Simulation summary

| Formula | Space group | Case | Method | Remark | Surface formation energy [J m⁻²] | experimental value |
|---|---|---|---|---|---|---|
| B$_{2}$CLaRh$_{2}$(100) surface | I4/mmm | 5.8 Å film | r2SCAN | doubtful: it includes the strain energy of another functional's geometry | 1.93 | - |
| tetragonal tungsten disilicide(101) surface | I4/mmm | 6.0 Å film | AM05 | doubtful: it includes the strain energy of another functional's geometry | 2.63 | - |
| tin dioxide(0001) surface | P3$_{2}$21 | 6.4 Å film | LDA | - | 1.28 | - |
| Fe$_{2}$PdPt(110) surface | Pmmm | 4.4 Å film | PET-OMat-S (machine-learned potential) | - | 1.63 | - |
| BaO$_{2}$Sr(11$\bar{2}$0) surface | R$\bar{3}$m | 9.6 Å film | PBE | - | 0.93 | - |
| HfMoP(10$\bar{1}$0) surface | P$\bar{6}$2m | 18.0 Å film | PBEsol | doubtful: it includes the strain energy of another functional's geometry | 2.62 | - |
| face-centered cubic titanium(110) surface | - | 11.5 Å film | PBEsol | - | 2.08 | Ti (phase not stated): mean surface energy 1.7 J/m² (high temperature, printed temperature unit doubtful) |
| MnP-type platinum silicide(100) surface | - | 8.4 Å film | PET-OMat-S (machine-learned potential) | - | 1.32 | - |
| AgAsBiI(11$\bar{2}$0) surface | R3m | 8.3 Å film | PBE | doubtful: the cells may differ in a second way, such as a distortion that only some of them made, so their differences needn't come from the stated change | 0.16 | - |
| HfO$_{6}$SnSr$_{2}$(100) surface | I4/m | 11.4 Å film | MACE-MPA-0+D3(BJ) (machine-learned potential) | - | 1.50 | - |
| LiNa$_{2}$O$_{6}$Rh$_{3}$(010) surface | C2/m | 14.1 Å film | r2SCAN | - | 2.02 | - |
| O$_{7}$Sc$_{2}$SiTi(010) surface | Cm | 8.6 Å film | rigid-ion Morse (force field) | - | 1.52 | - |
| Ag$_{4}$SeTe(010) surface | Pc | 8.7 Å film | LDA | doubtful: it includes the strain energy of another functional's geometry | 0.50 | - |
| AlAs$_{3}$GaIn(010) surface | Imm2 | 8.2 Å film | PBE+rVV10L | doubtful: it includes the strain energy of another functional's geometry | 0.69 | - |
| L12 In$_{3}$Sc(111) surface | - | 7.7 Å film | PBEsol | - | 0.79 | - |
| GaIn$_{2}$P$_{2}$Sb(11$\bar{2}$0) surface | P3m1 | 4.3 Å film | WC | doubtful: it includes the strain energy of another functional's geometry | 0.40 | - |
| As$_{2}$BeGe(11$\bar{2}$0) surface | R3m | 9.7 Å film | PBE | - | 0.71 | - |
| Cd$_{3}$Se$_{2}$Te$_{2}$Zn(11$\bar{2}$0) surface | P3m1 | 4.4 Å film | PET-OMat-S+D3(BJ) (machine-learned potential) | - | 0.29 | - |
| SeTe$_{8}$(100) surface | C2 | 7.4 Å film | PBE | doubtful: it includes the strain energy of another functional's geometry | 0.07 | - |
| L12 FeNi$_{3}$(111) surface | Pm$\bar{3}$m | 8.2 Å film | PBE | - | 2.02 | - |
| GeO$_{4}$Si(100) surface | P2$_{1}$ | 4.3 Å film | r2SCAN | - | 0.57 | - |
| fcc copper(311) surface | - | 10.8 Å film | PBE | doubtful: it includes the strain energy of another functional's geometry | 1.72 | Cu (fcc, Fm-3m): mean surface energy 1.75 J/m² |
| Li2AuGa | F-43m | (110) surface, 6.5 Å film | PBEsol | - | 0.96 | - |
| CsCl-type RuSc(110) surface | - | 9.1 Å film | PBEsol | doubtful: it includes the strain energy of another functional's geometry | 2.20 | - |